Simulation summary

| Formula | Symmetry | Case | Functional | Remark | Computed Eg [eV] |
|---|---|---|---|---|---|
| monoclinic niobium oxide (Nb12O29) | C2/m | - | DFT (LDA) | - | 0.00 |
| orthorhombic selenium dioxide (SeO2) | Pmc21 | -1.5% biaxial strain in the (100) plane | HSE06+D3 | - | 5.16 |
| rutile-type palladium(II) fluoride | - | - | hybrid DFT (HSE06) | doubtful: a missing or small moment may come from starting with too little spin, or none | 0.00 |
| Ti5S6Te4 | P3m1 | on the lattice of Hf5S6Te4 | r²SCAN+rVV10 | - | 0.00 |
| orthorhombic carbon dioxide (CO2) | Pbcn | at 4.5 GPa | HSE06+D3 | - | 8.61 |
| monoclinic cadmium tin mercury telluride (Cd2SnHg3Te6) | Cm | at 6 GPa | DFT (r2SCAN) | - | 0.00 |
| triclinic intermetallic FeRuGa | P1 | - | hybrid DFT (HSE06) | - | 0.00 |
| MnBr3 | R-3 | spins ferromagnetic | DFT (r2SCAN) | - | 0.00 |